First-principles data

Within optB86b-vdW, the (100) face of tetragonal NiFe2W (I-4m2) (3.6 Å film) (remark: doubtful: it includes the strain energy of another functional's geometry) is found to have a surface energy of 3.31 J/m2. Within LDA, the (001) surface of La4YSe5 (I4/m) (9.0 Å film) (remark: doubtful: it includes the strain energy of another functional's geometry) is found to have a surface energy of 0.65 J/m2. Within HSEsol, the (110) face of tetragonal ZnW2Ti3 (P4/mmm) (6.7 Å film) (remark: doubtful: it includes the strain energy of another functional's geometry) is found to have a surface energy of 2.63 J/m2. Within r2SCAN+D3(BJ), the (10-10) face of rhombohedral AlCu2Ca (R-3m) (12.1 Å film) is found to have a surface energy of 1.63 J/m2. The (100) face of tetragonal LaBaS2F (P4/nmm) (8.3 Å film) was studied in HSE06, where its surface energy equals 0.62 J/m2. The (11-20) surface of CaYCu2Ge2 (P-3m1) (8.4 Å film) was studied in r2SCAN, where its surface energy equals 1.37 J/m2. Within BEEF-vdW, the (100) face of tetragonal NiPdPtFe (I-4m2) (3.8 Å film) (remark: doubtful: it includes the strain energy of another functional's geometry) is found to have a surface energy of 1.79 J/m2. The (100) surface of YCo2Si2 (I4/mmm) (9.6 Å film) was studied in SCAN+rVV10 (remark: doubtful: it includes the strain energy of another functional's geometry), where its surface energy equals 2.58 J/m2. Within PET-OMat-S (machine-learned potential), the (110) surface of Mo2IrCo (P4/mmm) (7.6 Å film) is found to have a surface energy of 2.82 J/m2. The (001) face of monoclinic PdIrSi2 (P21/m) (12.1 Å film) was studied in r2SCAN, where its surface energy equals 2.02 J/m2. Within r2SCAN, the (110) face of Heusler AlPd2Ti (10.9 Å film) is found to have a surface energy of 1.59 J/m2. The (110) face of orthorhombic Pt2Mo (Immm) (6.8 Å film) was studied in r2SCAN+SOC (remark: doubtful: it includes the strain energy of another functional's geometry), where its surface energy equals 2.13 J/m2.